interstitial H near the interface of Al2O3 on cation-terminated In0.5Ga0.5As(001), 4.3 Å into the In0.5Ga0.5As from interface 1, the upper cation-terminated (001) face of In0.5Ga0.5As against Al2O3, bonded to 1 As at charge +1, bonded to 1 Ga at charge -1, Fermi level at the VBM of In0.5Ga0.5As, against H2 molecules by HISS (remark: one site in one model; not checked against measurements) => defect formation energy in charge state 0 1.73 eV, defect formation energy in charge state -1 2.30 eV
Sr/W co-substituted Pca2₁ ZrO2 (Sr on 6.25% of cation sites, W on 6.25% of cation sites), zero external stress, one Zr28Sr2W2O64 SQS supercell, one domain, index 1 for the long axis and 3 for the polar axis, pointing along P relative to fluorite by DFT (PBEsol) (remark: not checked against measurements) => d33,f of a substrate-clamped film along the c axis -5.65 pm/V